formula & space group & system & method & remark & result \\
\hline
bare W(110) & - & HfCl4 adsorbed on a full inhibitor layer of pentanenitrile (bound by BuCN → C5H8N* + ½ H2; 2.7 per nm²), 1.48 nm² cell & transition-state theory on r2SCAN+rVV10 & not checked against measurements; it binds more strongly between the inhibitors; rates may be too high at low temperature; with estimated vibrations & Arrhenius E_des for intact molecular desorption at 250 °C 0.42 eV; log10 of the pre-exponential for desorption of the adsorbed molecule without reaction, in s⁻¹, at 250 °C 16.5; log10 of the first-order rate constant for molecular desorption in s⁻¹ at 150 °C 11.5; log10 of the first-order rate constant for molecular desorption in s⁻¹ at 250 °C 12.5; log10 of the first-order rate constant for molecular desorption in s⁻¹ at 350 °C 13.1 \\
step H₂* + F* → HF* + H* on the (0001) facet of Ru & - & - & harmonic transition-state theory on optB88-vdW//rev-vdW-DF2 & the same calculation in rev-vdW-DF2 missed its lab check on barriers & log₁₀(k1/s⁻¹), forward step, per site with θ = 1 for each adsorbed reactant, T = 200 °C 8.0; log₁₀(k1/s⁻¹), forward step, per site with θ = 1 for each adsorbed reactant, T = 300 °C 8.8; log₁₀(k1/s⁻¹), forward step, per site with θ = 1 for each adsorbed reactant, T = 400 °C 9.3; base-10 logarithm of the per-site reverse rate constant in s⁻¹ at 300 °C and unit coverages 9.7 \\
gaseous HfCl2Br2 & - & name: dibromodichlorohafnium & binary-encounter-Bethe (BEB) theory on Hartree-Fock orbitals with an ωB97M-V threshold & not checked against measurements; Hartree-Fock's electronic state may differ from DFT's & ionization rate constant Kiz for Maxwellian electrons at Te = 2 eV 2.7e-16 m³/s; ionization rate constant Kiz for Maxwellian electrons at Te = 3 eV 2.8e-15 m³/s; ionization rate constant Kiz for Maxwellian electrons at Te = 5 eV 2.1e-14 m³/s; ionization rate constant Kiz for Maxwellian electrons at Te = 10 eV 1.2e-13 m³/s \\
gas-phase dissociative electron attachment e⁻ + ZrCp(NH2) → Zr(NH2)⁻ + Cp & - & - & PBE0-D3(BJ)//ωB97X-D3(BJ) & not checked against measurements & thermodynamic threshold (T = 0 K) 4.08 eV \\
polar orthorhombic (Pca21) Hf0.5Zr0.5O2 with Y on 6.25% of the cation sites and compensating vacancies on 1.56% of the O sites & - & (111) film at 0% biaxial strain, one quasi-random Hf15Zr15Y2O63 cell, uniform polarization reversal through the tetragonal structure & r2SCAN+rVV10 & - & volume per cation at the transition state 33.77 Å^3; calculated band gap (at the transition state) 4.19 eV \\
gaseous SbI & - & name: antimony monoiodide & ωB97M-V without VV10//ωB97X-D3(BJ) & not checked against measurements & isotropic static electronic polarizability 11.8 Å^3 \\
Pt(CH₂CHCH₂)₂ + SiH₄ → Pt(CH₂CHCH₂)(SiH₃) + CH₃CHCH₂ (silylation, gas phase) & - & - & ωB97X-D3(BJ) & - & entropy change of the reaction at 298 K and 1 bar 75.2 J/(mol K); ΔZPE_rxn 3.8 kJ mol⁻¹ \\
Si₀.₅Ge₀.₅(100)-(2×1), one H per dimer atom, with 2.4 HCl nm⁻² adsorbed & - & reaction HCl(g) → HCl(surface, split or whole), 1.23 nm² supercell & RPA@PBEsol//r2SCAN+rVV10 & r2SCAN+rVV10 missed its lab check on metals; a rebuilt layer, which a real surface needn't reach; one random arrangement of the alloy & mean energy change of the reaction on going from zero to this coverage -0.74 eV \\
wurtzite GaN with Mg on 8.33% of the cation sites and Nb on 4.17% of the cation sites & - & stress-free, one quasi-random Ga42Mg4Nb2N48 cell, single domain & DFT (LDA) & not checked against measurements & elastic stiffness C11 334 GPa; elastic stiffness C12 134 GPa; elastic stiffness C13 105 GPa; elastic stiffness C33 355 GPa; elastic stiffness C44 87 GPa \\
Ta2Si & I4/mcm & interstitial Si & r2SCAN + transition-state theory with r2SCAN vibrations & this method missed its lab check on diffusion in compounds & log10(D_defect,c / cm² s⁻¹) at 300 °C -11.1 \\
the gas-phase ion-pair formation e⁻ + SnCl2(NH2) → SnCl2⁺ + NH2⁻ + e⁻ & - & - & r2SCAN-D4//ωB97X-D3(BJ) & not checked against measurements & thermodynamic threshold (T = 0 K) 10.59 eV \\
gas-phase abstraction Ni(acac)2 + OH → Ni(CH3C(O)CHC(CH2)O)(acac) + H2O & - & acac: acetylacetonate & PBE0-D3(BJ)//ωB97X-D3(BJ) & the same calculation in ωB97M-V missed its lab check on transition metals' reaction enthalpies; a ground state's spin is unsure & enthalpy change of the reaction at 298 K -100.0 kJ mol⁻¹ \\
amorphous In-Ga-Zn-O (In:Ga:Zn = 1:1:4) & - & O atom (bonded to 2 In, 1 Ga and 1 Zn; 3.93 Å from the defect) at an O vacancy holding two H (charge 0; as two H on metals; the missing O was bonded to 1 In and 3 Zn; nearest metals Zn at 1.9 Å, Zn at 2.1 Å, Zn at 2.3 Å, In at 2.6 Å and Zn at 3.1 Å) & DFT-r2SCAN & such values missed their lab check; a learned potential made the glass & ¹⁷O quadrupole coupling constant (C_Q) 3.76 MHz; electric field gradient asymmetry parameter 0.19 \\
glassy Ga₂O₃ & - & O atom (bonded to 4 Ga at 1.83 to 2.13 Å), pristine, quenched model 2 & DFT-r2SCAN & such values missed their lab check; a learned potential made the glass & ¹⁷O quadrupole coupling constant (C_Q) -3.24 MHz; electric field gradient asymmetry parameter 0.64 \\
Cu_i in amorphous Zr₂Al₂O₇ & - & q = +1, mean over supercells & DD-PBE0 on r2SCAN geometries & not checked against measurements; a learned potential made the glass & ΔE‡ for 10 Å migration from the lowest-energy site 1.39 eV \\
amorphous Si₃N₄, surface groups: 4.3 NH₂/nm² + 4.3 NH/nm² & - & reaction N-H* + MoOF4 → N-MoOF3* + HF at a full inhibitor layer of acetylacetone (enol) (bound by Hacac + NH2* → C5H7O2* + NH3; 3.4 per nm²), less one molecule per cell,, surface cell area 1.16 nm² & r2SCAN+rVV10 & not checked against measurements; its edge-sharing tetrahedra may be unusually reactive; one patch of a glass that a learned potential made; the slab has a lower form & ETS − E(separated reactants) 0.59 eV; energy barrier with respect to the adsorbed state 1.90 eV; TS energy on the inhibited surface relative to that on the uninhibited surface, each at its best site 1.26 eV; ΔE, separated reactants → separated products 0.03 eV \\